{"formula": "the transition state for diffusion of S into the Si-terminated MnP-type RhSi(011) surface", "case": "axes b < a < c, 1.3 S atoms/nm², between its most stable site up to 2.15 Å deep and that 2.15 to 4.3 Å deep", "xc": "rev-vdW-DF2", "remark": "a whole plane shifted sideways, so it may depend on the slab's size; rough, as the saddle is mainly a motion of other atoms; the saddle leads to a state with a displaced host atom", "vibrational frequency of S in the fixed host (lower of two modes across the path) [cm⁻¹]": 273, "vibrational frequency of S in the fixed host (higher of two modes across the path) [cm⁻¹]": 388}
{"formula": "TS for inward diffusion of S at Si-terminated Mo3Si(110)", "case": "1.5 S atoms/nm², between its most stable site up to 2.15 Å deep and that 2.15 to 4.3 Å deep", "xc": "rev-vdW-DF2", "vibrational frequency of S in the fixed host (lower of two modes across the path) [cm⁻¹]": 355, "vibrational frequency of S in the fixed host (higher of two modes across the path) [cm⁻¹]": 563}
{"formula": "atomic S on the Ni-terminated δ-Ni2Si(100) surface", "case": "axes b < a < c, 1.9 S atoms/nm², most stable site", "xc": "rev-vdW-DF2", "vibrational frequency of S in the fixed host (lowest of three modes) [cm⁻¹]": 104, "vibrational frequency of S in the fixed host (middle of three modes) [cm⁻¹]": 274, "vibrational frequency of S in the fixed host (highest of three modes) [cm⁻¹]": 277}